First-principles data

RbMg3CdP3 (Pmm2)
functional: hybrid DFT (HSE06)
calculated E_gap: 1.83 eV

RhLiZnGa (Pm), +0.75% axial strain in the [001] direction
functional: DFT (r2SCAN)
calculated E_gap: 0.00 eV

Sn2CdS3 (Cmmm), ordered Amm2 structure
functional: rVV10
calculated E_gap: 0.00 eV

Sc3Rh2Ag3 (P-62m)
functional: DFT (r2SCAN)
calculated E_gap: 0.00 eV

Au2ZnSiS3Se (Cm)
functional: DFT-PBEsol
remark: doubtful: it relaxed to a cell whose proportions differ from the given one's by over 8%
calculated E_gap: 0.85 eV

Y3Fe2B2N3 (I4/mmm), ISPIN = 1
functional: hybrid DFT (HSE06)
calculated E_gap: 0.00 eV

CsVCl6 (C2/m)
functional: HISS
calculated E_gap: 2.54 eV

Hf4TiAl3 (Fmmm), (001)-plane biaxial strain: +4.5%
functional: DFT-PBEsol
calculated E_gap: 0.00 eV